DFT results

m-phase ZrO2 with P21/c symmetry (in-plane lattice fixed to the polar phase's (011) plane at +2% biaxial strain, most stable orientation of this phase) was studied in r2SCAN+rVV10, where its average Bader charge of Zr equals 2.68 e and its average Bader charge of O equals -1.34 e.